Calculated properties

| compound | space group | theory | remark | hole eff. mass (directional harmonic avg.) [m_e] |
|---|---|---|---|---|
| Sc2SbAsS6 | No. 6 | GLLB-SC | - | 0.838 |
| SrCa4S5 | No. 12 | r2SCAN meta-GGA | - | 0.533 |
| MgSn5Te6 | C2/m | rSCAN | doubtful: the gap is so narrow that the bands may be inverted | 0.106 |
| CaCuTeF | No. 129 | DFT (PBEsol) | doubtful | 0.453 |
| Rb6Te5Se | No. 157 | vdW-DF2 | - | 1.515 |
| Al5Ga3N4P4 | No. 1 | LMBJ | - | 0.512 |
| K2HgSeTe | No. 11 | r2SCAN+D3(BJ)-ATM | - | 0.379 |
| CdI2-type silicon disulfide | No. 164 | rVV10 | doubtful: two programs disagree under rVV10 | 1.113 |